With r²SCAN, we obtain for antimony-doped anatase TiO₂ (I41/amd), 1.56% Ti-site substitution, 4.6×10²⁰ cm⁻³ (periodically doped with neutral impurities, r2SCAN cell parameters from before doping, excluding SOC) (remark: the same calculation in HSE06 missed its lab check) an optical effective mass m*_opt from rigidly filling the undoped host's conduction band with as many electrons of 0.771 m₀ and an unscreened plasma energy of the undoped host in the rigid-band approximation at the same electron concentration of 0.904 eV.
With LAK on r2SCAN geometries, we obtain for BAs (F-43m) with 6.25% of the B atoms replaced by Si (2.3×10²¹ cm⁻³) (periodically doped with neutral impurities, r2SCAN cell parameters from before doping, excluding SOC) (remark: the same calculation in HSE06 missed its lab check) an optical effective mass m*_opt from rigidly filling the undoped host's conduction band with as many electrons of 0.419 m₀ and an unscreened plasma energy of the undoped host in the rigid-band approximation at the same electron concentration of 2.74 eV.
Calculations on InAlP₂(P-4m2):Te_P 3.12%, 6.8×10²⁰ cm⁻³ (ordered alloy supercell, periodic charge-neutral doping, pristine r2SCAN lattice constants, SOC not included) with r²SCAN (remark: the same calculation in HSE06 missed its lab check; the sampled k-points may miss some valleys) yield an optical effective mass m*_opt of the dopant-free host with as many extra electrons and a uniform neutralizing background of 0.427 m₀ and an unscreened Drude plasma energy with the dopants replaced by jellium at the same free-electron density of 1.48 eV.
Calculations on Si₃Ge (P-4m2) with a substitutional Ga concentration of 1.9×10²⁰/cm³ (0.521% of Si lattice sites) (ordered alloy host, neutral periodic dopants, site surrounded by 2 Si and 2 Ge, undoped r2SCAN lattice kept, Wyckoff site symmetry mm2, no SOC) with TASK on r2SCAN geometries (remark: the same calculation in HSE06 missed its lab check; another form is close in energy, and other methods may prefer it) yield an optical effective mass of the undoped host at the same hole concentration in the rigid-band approximation of 0.286 m₀ and a rigid-band unscreened plasma energy of the pristine host at equal hole density of 0.952 eV.
Calculations on 2H-MoTe2 (P63/mmc) with As on 1.56% of the Te sites (4.1×10²⁰ cm⁻³) (bulk layered crystal, periodic array of neutral dopants, at the undoped r2SCAN+rVV10 lattice, no spin-orbit coupling) with r2SCAN on r2SCAN+rVV10 geometries (remark: the same calculation in HSE06 missed its lab check) yield an optical effective mass of the undoped host at the same hole concentration in the rigid-band approximation of 1.33 m₀ and a rigid-band unscreened plasma energy of the pristine host at equal hole density of 0.649 eV.
Calculations on InAlP2 (P-4m2) with Si on 6.25% of the P sites (1.4×10²¹ cm⁻³) (ordered alloy, periodic array of neutral dopants, at the undoped r2SCAN lattice, no spin-orbit coupling) with LAK on r2SCAN geometries (remark: the same calculation in HSE06 missed its lab check) yield an optical effective mass of the undoped host at the same hole concentration in the rigid-band approximation of 0.733 m₀ and a rigid-band unscreened plasma energy of the pristine host at equal hole density of 1.60 eV.
With LAK on r2SCAN geometries, we obtain for cubic SrTiO₃ (Pm-3m) doped with H on 4.17% of the O sites (2.1×10²¹ cm⁻³) (periodically doped with neutral impurities, r2SCAN cell parameters from before doping, excluding SOC) (remark: the same calculation in HSE06 missed its lab check) an optical effective mass m*_opt from rigidly filling the undoped host's conduction band with as many electrons of 0.818 m₀ and an unscreened plasma energy of the undoped host in the rigid-band approximation at the same electron concentration of 1.88 eV.
With HSE06 on r2SCAN geometries, we obtain for BAs (F-43m) with 6.25% of the As atoms replaced by Te (2.3×10²¹ cm⁻³) (periodically doped with neutral impurities, r2SCAN cell parameters from before doping, excluding SOC) (remark: this method missed its lab check) an optical effective mass m*_opt from rigidly filling the undoped host's conduction band with as many electrons of 0.392 m₀ and an unscreened plasma energy of the undoped host in the rigid-band approximation at the same electron concentration of 2.83 eV.